Calculated properties

hydroxylated (-111) surface of monoclinic ZrO2 with 4.5 bridging OH groups per nm², C atom (bonded to H, 2 C and Hf; C-C 1.41 to 1.42 Å, C-Hf 2.53 Å; one of 5 alike) of intact adsorbed HfCp2Cl2, coverage 0.75 per nm² by r²SCAN ΔSCF on r²SCAN+rVV10 geometries (remark: not checked against measurements; partly dissociated, with a bond stretched by over 18%; at best metastable, as a reacted form is lower; a bond of the surface opens) -> core-level C 1s binding-energy shift (relative to C bonded to H, 2 C and Hf in gaseous HfCp2Cl2) -1.32 eV, initial-state part of the C 1s shift (relative to C bonded to H, 2 C and Hf in gaseous HfCp2Cl2) -0.41 eV, final-state (screening) part of the C 1s shift (relative to C bonded to H, 2 C and Hf in gaseous HfCp2Cl2) -0.91 eV
GeSe (amorphous), reaction Ge-Se + H2O → Ge-OH + H-Se of one molecule with one Ge-Se bond, at one 2.37 Å bond picked as typical, with the attacked Ge bonded to 2 Se and 2 Ge, and the leaving Se to 2 Ge at an angle of 107° to the bond by r²SCAN+rVV10 (remark: barely checked against measurements; a learned potential made the glass; other bonds change too; probably about 0.2 eV too low, to judge by coupled cluster on molecules; the highest of 2 saddles; includes the molecule's move from another atom, where it may react more easily) -> energy barrier relative to the most stable pre-reaction complex at the bond 0.98 eV
Sn[N(CH3)2]4 on the clean Ni(111) surface, coverage 1.20 per nm², intact by r²SCAN+rVV10 -> E_def(surface) 0.25 eV, adsorbate deformation energy 2.70 eV, interaction energy of the strained adsorbate and surface in the distortion/interaction analysis -6.35 eV, nonlocal vdW term of the adsorption energy -1.38 eV
gas-phase dissociation Ru(CO)(tBu-dad) → Ru(CO) + tBu-dad, tBu-dad: 1,4-di-tert-butyl-1,4-diazabutadiene by B2GP-PLYP-D3(BJ)//ωB97X-D3(BJ) (remark: not checked against measurements; a ground state's spin is unsure) -> 0 K bond dissociation energy 3.20 eV
reaction AlH3(N(CH3)3)* → AlH2(N(CH3)3)* + H* on Mo(110) precovered with 2.3 acac per nm², 1.75 nm² cell, acac: acetylacetonate by rev-vdW-DF2 (remark: the layer has a lower arrangement that the search missed) -> d(Al–H) at the transition state for the bond being cleaved 2.27 Å, imaginary frequency of the transition state (magnitude, rigid slab) 526 cm^-1, q_Bader(ads) at the TS 0.04 e, ΔE_ZPE‡ for the forward reaction -0.07 eV
H-terminated 4H-SiC(0001) with one H bonded to every topmost Si, recoil ejection of C from the surface, kick 50° from the outward normal at a random open azimuth to the C atom, which has 4 C-Si bonds to the surface and lies 2.10 Å below the highest atom, 0.98 nm² cell at 0 K by PBEsol on r²SCAN geometries (remark: not checked against measurements) -> vertical dissociation energy for removing a neutral carbon atom at fixed geometry 13.35 eV
interfacial diffusion of Ta along the Ti-terminated Rh(111)–TiN(111) coincidence boundary, matched at 16:13 surface cells, rotated by 13.9°, TiN strained by -0.4% and -0.4% by DFT (r2SCAN) (remark: this method missed its lab check; an idealized interface; metastable, as the host can rebuild around the defect) -> diffusion activation energy along [-101], including any defect formation 3.28 eV, diffusion activation energy along [1-21], including any defect formation 3.28 eV, change in diffusion activation energy from bulk to boundary (direction of lowest activation energy) -0.43 eV, ΔQ + E_seg for the direction of lowest activation energy, with ΔQ = Qgb − Q_bulk -0.22 eV
aqueous cleavage of the Si-O bond of Si(OSi(OH)3)F2-OSi(OH)3 (a cluster model of SiO2) by HF2⁻, 3 further explicit waters, etchant at 1 mol/L, an alternative to the lowest path found, associative path by LC-ωPBE-D3(BJ)/SMD//B3LYP-D4 (remark: this method missed its lab check; rough, as a constrained structure stands in for a saddle) -> overall free-energy barrier ΔG‡ (25 °C, largest climb from the reactants or any earlier minimum) 31.9 kJ/mol
gaseous LaCl3(thf), name: trichloro(tetrahydrofuran)lanthanum by G0W0@ωB97X-D3(BJ)//ωB97X-D3(BJ) (remark: not checked against measurements) -> binding energy of occupied level 7 counted down from the HOMO, degenerate levels counted once 13.5 eV, binding energy of occupied level 8 counted down from the HOMO, degenerate levels counted once 14.0 eV, binding energy of occupied level 9 counted down from the HOMO, degenerate levels counted once 14.1 eV, binding energy of occupied level 10 counted down from the HOMO, degenerate levels counted once 15.6 eV, binding energy of occupied level 11 counted down from the HOMO, degenerate levels counted once 16.4 eV, binding energy of occupied level 12 counted down from the HOMO, degenerate levels counted once 16.5 eV
c-boron nitride, silicon-vacancy pair (Si_B–V_N), charge -1, spin 1/2, about C1 symmetry, nucleus: N with 3 B at 1.54 to 1.56 Å and 1 Si at 1.89 Å, 4.03 Å from the atom with the most spin by hybrid DFT (HSE06) -> site-projected net spin of p character (PAW sphere) 0.027 electrons
CH3C(CH3)NCHCH2 on the Al-terminated (10-11) surface of Ni2Al3 by RPBE//rev-vdW-DF2 (remark: the same calculation in rev-vdW-DF2 missed its lab check on binding energies) -> Gibbs free energy change on adsorption (harmonic) at 200 °C and 10 Pa -0.06 eV, Gibbs free energy change on adsorption (harmonic) at 300 °C and 10 Pa 0.27 eV, Gibbs free energy change on adsorption (harmonic) at 400 °C and 10 Pa 0.59 eV
amorphous mixed oxide of indium, gallium and zinc in the atomic proportions 1:3:6, Ga atom (bonded to 5 O; to 4 O without the defect; 2.96 Å from the defect) at interstitial H (charge -1; as a hydroxyl; nearest metals Zn at 2.4 Å, Zn at 2.4 Å, Ga at 2.6 Å, In at 2.7 Å and Ga at 3.0 Å) by HSE06 on r²SCAN geometries (remark: such values missed their lab check; a learned potential made the glass; metals trap two of the electrons, and in HSE06 such forms are almost never as stable as charge +1; includes a lasting rearrangement of the glass) -> gallium-71 quadrupolar coupling C_Q -21.7 MHz